Computed values

Compound & Space group & System & Functional & Remark & Quadrupole coupling eQVzz/h of ¹⁴N [MHz] & Net spin on the atom (in its Voronoi cell) [electrons] \\
\hline
beta-Si$_3$N$_4$ & - & boron-vacancy pair (B$_{\mathrm{Si}}$–v$_{\mathrm{N}}$), charge +1, spin 1/2, on the N site with 3 Si at a mean 1.73 Å, about Cs symmetry, nucleus: N with 3 Si at 1.73 to 1.75 Å, 3.36 Å from the atom with the most spin, mean of 2 alike & r2SCAN on HSE06 geometries & this charge is never the stable one & -1.94 & 0.024 \\
sinoite (Si$_2$N$_2$O) & - & iron-for-silicon substitution, charge +1, spin 3/2, about C1 symmetry, nucleus: N with 2 Si at 1.76 to 1.77 Å and 1 Fe at 1.79 Å, 1.79 Å from the atom with the most spin & r2SCAN on HSE06 geometries & the ground state is unsure & 2.33 & -0.008 \\
w-AlN & - & carbon-for-aluminum substitution, charge +2, spin 1/2, about Cs symmetry, nucleus: N with 3 Al at 1.88 to 1.90 Å, with the most spin & r2SCAN on HSE06 geometries & - & 5.67 & 0.807 \\
h-BN & - & hydrogen-hydrogen pair (H$_{\mathrm{i}}$–H$_{\mathrm{i}}$), at the measured lattice, charge -1, spin 1/2, about C2h symmetry, nucleus: N with 3 B at 1.44 to 1.45 Å, 3.49 Å from the atom with the most spin, mean of 2 alike & r2SCAN on HSE06 geometries & this charge is never the stable one & -0.05 & 0.004 \\
wurtzite GaN & P63mc & Mg on Ga's site next to a vacancy of Ga, charge -1, spin 3/2, about C1 symmetry, nucleus: N with 2 Ga at 1.89 Å and 1 Mg at 2.01 Å, with the most spin & r2SCAN on HSE06 geometries & - & 4.58 & 0.822 \\